Compound; Space group; Functional; Remark; Result
P63/mcm Y5Ge3(10-10) on P-3m1 BaMg2P2(10-11); -; r²SCAN+rVV10; this method failed a lab check: work of separation; interfacial work of separation 1.40 J/m²
film of cubic YSe (100) on hexagonal Ru (0001); -; r²SCAN+rVV10; -; "interfacial work of separation 2.41 J/m²; minimum atom–atom distance between film and substrate 2.68 angstrom; junction contact potential -2.24 eV"
LaScO3/La0.5Bi0.5ScO3 on GdScO3(001); -; a dielectric-dependent hybrid + spin-orbit coupling; -; "valence-band offset (LaScO₃ minus La₀.₅Bi₀.₅ScO₃) -0.806 eV; theoretical E_g(LaScO₃) 6.21 eV; theoretical E_g(La₀.₅Bi₀.₅ScO₃) 3.79 eV"
film of vacancy-ordered double perovskite Cs₂ZrCl₆ (111) on trigonal SnS₂ (0001); -; r²SCAN+rVV10; -; "interfacial work of separation 0.240 J/m²; minimum atom–atom distance between film and substrate 3.72 angstrom; dipole potential step across the interface -0.128 eV"
film of bcc Na (111) on tetragonal Ta₂Si (112); -; r²SCAN+rVV10; -; "interfacial work of separation 1.36 J/m²; minimum atom–atom distance between film and substrate 2.89 angstrom; junction contact potential -1.46 eV"
film of cubic FeCo (110) on L12 Ni₃Si (110); -; r²SCAN+rVV10; -; "interfacial work of separation 4.47 J/m²; minimum atom–atom distance between film and substrate 2.29 angstrom; junction contact potential 0.582 eV"
AlP₀.₄₃₇₅As₀.₅₆₂₅/Al₀.₃₇₅Ga₀.₆₂₅As₀.₉₃₇₅Sb₀.₀₆₂₅ heterojunction on GaAs(110); -; HSE06 + spin-orbit coupling; -; "conduction-band offset (Al0.375Ga0.625As0.9375Sb0.0625 minus AlP0.4375As0.5625) 0.327 eV; valence-band offset (AlP0.4375As0.5625 minus Al0.375Ga0.625As0.9375Sb0.0625) -0.653 eV; theoretical E_g(AlP0.4375As0.5625) 1.99 eV; theoretical E_g(Al₀.₃₇₅Ga₀.₆₂₅As₀.₉₃₇₅Sb₀.₀₆₂₅) 1.66 eV"
La3AlO6; Cmc21; r²SCAN; -; electronic contribution to the dielectric constant from r2SCAN 3.89
R-3m Al4C3(0001) on P63/mmc BN(0001); -; r²SCAN+rVV10; -; "interfacial work of separation 0.374 J/m²; minimum atom–atom distance between film and substrate 3.50 angstrom; dipole potential step across the interface 0.369 eV"
interface between Co (0001) and orthorhombic perovskite-structured CaZrO₃ (001); -; r²SCAN+rVV10 with HSE06 band edges; -; n-SBH 1.75 eV
Sc₈CN₃; R3̄m; r²SCAN; -; magnetic moment 0.0 Bohr magnetons per atom
monolayer GeH stacked on monolayer ZrNBr; -; HSE06 with r²SCAN's spin-orbit shift; -; "theoretical E_g(ZrNBr) 2.58 eV; theoretical E_g(GeH) 1.95 eV"
film of bcc Cr (110) on hexagonal MoSe₂ (0001); -; r²SCAN+rVV10; this method failed a lab check: work of separation; interfacial work of separation 1.44 J/m²
film of cubic K₂SnCl₆ (100) on rhombohedral Al₂O₃ (011̄2); -; r²SCAN+rVV10; -; "interfacial work of separation 0.446 J/m²; minimum atom–atom distance between film and substrate 2.55 angstrom; dipole potential step across the interface -2.95 eV"
film of hexagonal Ti₂AlC (0001) on trigonal Te (101̄0); -; r²SCAN+rVV10; this method failed a lab check: work of separation; interfacial work of separation 3.50 J/m²
tetragonal AlGaAs₂ (112) [zincblende (110)] grown on cubic ScPtSb (110); -; r²SCAN+rVV10 with HSE06 band edges; -; "valence-band offset (AlGaAs₂ minus ScPtSb) -0.979 eV; conduction-band offset (AlGaAs₂ minus ScPtSb) -0.00609 eV"
film of hexagonal Pr (0001) on hexagonal Mo₂GaC (0001); -; r²SCAN+rVV10; -; "interfacial work of separation 3.42 J/m²; minimum atom–atom distance between film and substrate 2.91 angstrom; junction contact potential -1.25 eV"
InAs/GaAs0.0625Sb0.9375 on InAs(001); -; HSE06 + spin-orbit coupling; -; "conduction-band offset (GaAs₀.₀₆₂₅Sb₀.₉₃₇₅ minus InAs) 0.802 eV; valence-band offset (InAs minus GaAs₀.₀₆₂₅Sb₀.₉₃₇₅) -0.555 eV; theoretical E_g(InAs) 0.300 eV; theoretical E_g(GaAs₀.₀₆₂₅Sb₀.₉₃₇₅) 0.548 eV"
film of cubic ScB₁₂ (100) on tetragonal BaO₂ (001); -; r²SCAN+rVV10; this method failed a lab check: work of separation; interfacial work of separation 5.50 J/m²
film of orthorhombic Y₃Ge₄ (001) on fcc Au (100), coincidence cell 3; -; r²SCAN+rVV10; -; "interfacial work of separation 2.60 J/m²; minimum atom–atom distance between film and substrate 2.49 angstrom; junction contact potential -2.31 eV"
P63/mmc Be(10-10) on P63/mmc Mg3BN3(10-10); -; r²SCAN+rVV10 with HSE06 band edges; this method failed a lab check: a barrier's change between two metals on one substrate; "n-SBH 0.647 eV; p-SBH 1.93 eV"
Pnma SrCO3(100) on Cmc21 Ge2ON2(100), fit 3; -; r²SCAN+rVV10 with HSE06 band edges; -; "valence-band offset (SrCO₃ minus Ge₂ON₂) 0.625 eV; conduction-band offset (SrCO₃ minus Ge₂ON₂) 2.57 eV"
film of orthorhombic SrH₂ (011) on wurtz-stannite Cu₂CdSiSe₄ (010); -; r²SCAN+rVV10; -; "interfacial work of separation 0.990 J/m²; minimum atom–atom distance between film and substrate 1.56 angstrom; dipole potential step across the interface -0.681 eV"
cubic TiN (100)/orthorhombic SrZrO₃ (010) Schottky contact; -; r²SCAN+rVV10 with HSE06 band edges; this method failed a lab check: a barrier's change between two metals on one substrate; "n-SBH 1.04 eV; p-SBH 4.26 eV"